DFT results

Q: What does rev-vdW-DF2 give for MgCp2 adsorbed on Ir(111), with a quarter layer of O in fcc hollows (2×2) (coverage 0.98 per nm², intact) (remark: not checked against measurements; partly dissociated, with a bond stretched by over 18%)?
A: The E_slab+ads − E_slab − E_ads,free is -2.03 eV.

Task: estimate the LDA on r²SCAN+rVV10 geometries result for a free-standing (111) slab of cubic (Fm-3m) ZrO2 with 5 cation layers (at -3% biaxial strain, bare, held to its symmetry) (remark: not checked against measurements).
Answer: total energy of the uncleaved crystal at matching strain relative to that of undeformed monoclinic bulk (space group P21/c) 116.8 meV per cation

Task: estimate the RPBE//rev-vdW-DF2 result for the reaction SiCl3CH3* → SiCl2CH3* + Cl* on Si-terminated NiSi2(111).
Answer: apparent activation energy relative to the gas-phase reactant 1.33 eV

Q: What does HSE06-D3(BJ)//r²SCAN+rVV10 give for the reaction O-[C4H12NSi]* + Hf(OtBu)4 → O-Hf(OtBu)3* + [C4H12NSi]OtBu (Hf(OtBu)4 = tetrakis(tert-butoxo)hafnium) at a full inhibitor layer of bis(dimethylamino)dimethylsilane (bound by SiMe2(NMe2)2 + H* → SiC4H12N* + C2H7N; 1.7 per nm²) on amorphous HfO2 with 6.7 OH per nm² (1.19 nm² cell) (remark: not checked against measurements; one patch of a glass that a learned potential made)?
A: The ΔEr for forming the adsorbed products from the non-interacting reactants is -0.14 eV.

Q: What does r²SCAN+rVV10 give for pyrrole adsorbed on bare β-Mo2N(001) (undissociated, 0.69 molecules/nm²) (remark: the surface is metastable, as it has a lower form)?
A: The closest bonding distance of adsorbate C to surface Mo is 2.24 angstrom, the closest bonding distance of adsorbate N to surface Mo is 2.26 angstrom, the largest change in carbon-nitrogen bond length on adsorption is 0.148 angstrom, the largest change in C-C bond length on adsorption is 0.104 angstrom and the largest change in carbon-hydrogen bond length on adsorption is 0.014 angstrom.

Task: estimate the rev-vdW-DF2 result for the band of the Si-O stretch of OH bonded to Si (mixed with the motion of the slab's own bonds; the lower in wavenumber of 2 such; 2 modes per cell) at the reacting site before the step O-H* + O-HfCl3* → (O)2HfCl2* + HCl (earlier: HfCl4 binds at O-H and loses Cl as HCl) on amorphous SiO2 with 4.1 OH per nm² (1.5 nm² cell) (remark: one small patch, and a learned potential made the glass).
Answer: average bond length for the stretching mode 1.623 angstrom

Q: What does HSE06 on r²SCAN geometries give for an In atom (bonded to 6 O; 3.63 Å from the defect) at an O vacancy (charge +2; the missing O was bonded to 2 In, 1 Ga and 1 Zn; nearest metals Ga at 2.0 Å, In at 2.1 Å, In at 2.5 Å, Zn at 2.6 Å and Zn at 3.2 Å) in amorphous In-Ga-Zn-O (In:Ga:Zn = 4:2:3) (remark: such values missed their lab check, which had only other elements; a learned potential made the glass)?
A: The C_Q (e²qQ/h) of ¹¹⁵In is 170 MHz.

Task: estimate the r²SCAN on r²SCAN+rVV10 geometries result for an O atom (bonded to C; accepting an H bond from N, accepting an H bond from O) of intact adsorbed hexafluoroacetylacetone (enol) on β-Si3N4(0001) with 6.0 NH2 and 6.0 NH per nm² (coverage 0.67 per nm²) (remark: at best metastable, as a reacted form is lower).
Answer: Bader atomic charge q(O) in the electronic ground state -1.21 e, Bader charge on O in the core-hole state, including the charge of the hole -0.70 e and ΔN_Bader of the adsorbate (core-hole state minus ground state, overestimates charge transfer) 0.16

Q: What does B2GP-PLYP-D3(BJ)//ωB97X-D3(BJ) give for the gas-phase dissociative ionization e⁻ + Ga(NMe2) → Ga⁺ + NMe2 + 2 e⁻ (remark: not checked against measurements)?
A: The reaction threshold energy from thermochemistry at 0 K is 9.15 eV.

Q: What does PW6B95-D3(BJ)//ωB97X-D3(BJ) give for the gas-phase abstraction BCl3 + SiH3 → BCl2 + SiH3Cl (remark: the same calculation in ωB97M-V missed its lab check on activation energies; the saddle lies below the separated products)?
A: The Δ‡H at 298 K (doublet PES, referenced to separated reactants) is 36.9 kJ mol⁻¹.

Q: What does CCSD(T)//ωB97X-D3(BJ) give for the gas-phase ion-pair formation e⁻ + Si(OEt)2 → Si(OEt)⁺ + OEt⁻ + e⁻ (remark: not checked against measurements)?
A: The reaction threshold energy from thermochemistry at 0 K is 9.25 eV.

Task: estimate the HSE06 on r²SCAN geometries result for an O atom (bonded to 3 In and 1 Zn; 2.97 Å from the defect) at interstitial H (charge -1; as H on metal; nearest metals In at 2.0 Å, In at 2.0 Å, In at 2.5 Å, In at 3.0 Å and Zn at 3.1 Å) in amorphous In-Ga-Zn oxide (In:Ga:Zn = 10:1:1) (remark: such values missed their lab check; a learned potential made the glass; usually not the lowest form at this charge).
Answer: C_Q(¹⁷O) 2.86 MHz